First-principles data

* BePt6V in Fm-3m: r2SCAN mean atomic volume 14.3 A^3/atom
* CsRb2P7 in P41: HSE06 mean atomic volume 33.6 A^3/atom
* KAg2SbSe4 in I222: PBE mean atomic volume 30.8 A^3/atom
* W4MoGaB2 in I4/mcm: r2SCAN mean atomic volume 12.8 A^3/atom
* V3Sr2O9 in P2_1: r2SCAN+rVV10 mean atomic volume 13.3 A^3/atom
* Ba3LaTe5 in P63/mcm: PBE mean atomic volume 37.7 A^3/atom
* BiNa2F6 in P4_2/mnm: r2SCAN mean atomic volume 15.5 A^3/atom
* Heusler LiNi2Ge in Fm-3m: r2SCAN mean atomic volume 11.1 A^3/atom
* Na4O4H2 in Cmce: r2SCAN+rVV10 mean atomic volume 12.6 A^3/atom
* NaLuMnSc2F12 in P1: r2SCAN mean atomic volume 11.2 A^3/atom
* TaMnCsS4 in I-4: r2SCAN mean atomic volume 31.1 A^3/atom
* Mn3BaO6 in C2/m: r2SCAN mean atomic volume 11.5 A^3/atom
* Fe3Cl8 in P1: r2SCAN mean atomic volume 24.5 A^3/atom
* Fe4Na3O8 in P1: r2SCAN mean atomic volume 14.3 A^3/atom
* WHI2 in Cmcm: r2SCAN+U+rVV10 mean atomic volume 28.7 A^3/atom
* Pb3IF5 in P4/n: PBE mean atomic volume 20.9 A^3/atom
* half-Heusler PdErSb: r2SCAN+rVV10 mean atomic volume 22.8 A^3/atom
* Ni2O3 in Ia-3: r2SCAN+U mean atomic volume 9.4 A^3/atom
* Mn2CsAsS in Cmcm: PBE mean atomic volume 24.7 A^3/atom
* BePt3Ti3Sb2 in P3m1: r2SCAN mean atomic volume 18.7 A^3/atom
* skutterudite NiAs3: r2SCAN mean atomic volume 18.1 A^3/atom
* TeBr2Cl2 in I-42m: r2SCAN+rVV10 mean atomic volume 31.6 A^3/atom
* HgPbO in P4/nmm: r2SCAN+rVV10 mean atomic volume 22.7 A^3/atom
* IrTlSe3 in Cmcm: r2SCAN+rVV10 mean atomic volume 24.2 A^3/atom